| Compound | Space group | Method | Result |
|---|---|---|---|
| NpHCl6 | P-1, #2 | r²SCAN+rVV10 shifted to the HSE06 gap | 589 nm refractive index along an indicatrix axis inclined at 64° to a 1.79; index of refraction at 29° to the b-axis for a wavelength of 589 nm 2.00; refractive index n for 589 nm light polarised at 16° to the c axis 2.10 |
| Rb2Y2Te3S | P3m1, #156 | r²SCAN shifted to the HSE06 gap with spin–orbit coupling | refractive index at 589 nm (E ⊥ c) 2.79; c-axis refractive index at 589 nm 2.53 |
| PaP2O6F2 | P-3m1 | r²SCAN+rVV10 shifted to the HSE06 gap | refractive index at 589 nm (E ⊥ c) 1.65; c-axis refractive index at 589 nm 1.58 |
| TlAuS | Pmma, #51 | r²SCAN+rVV10 shifted to the HSE06 gap | real part of the refractive index for E ∥ a at 589 nm 3.68; real part of the refractive index for E ∥ b at 589 nm 3.93; c-axis refractive index at 589 nm 4.16 |